Calculated properties

We ran PBEsol ΔSCF on r2SCAN+rVV10 geometries on a surface Ta atom (bonded to 5 N, and to Cl of the adsorbate; 0.5 Å below the adsorbate-free surface's top heavy atom; one of 2 alike) beside reacted SOCl2 (split into OS (on Ta) and 2 × Cl (on Ta)) on uncovered, distorted (100) face of TaN in its cubic phase (coverage 0.65 per nm²) (remark: its lab check passed, but had no case like this; the thin slab distorts; the surface is metastable, as it has a lower form; the slab is probably too thin, so it may be 0.4 eV off; its calibration, in a metal, may not carry over; other products may be lower) and found that its core-level Ta 4f7/2 binding energy (from the Fermi level, calibrated to one measured line) is 23.90 eV.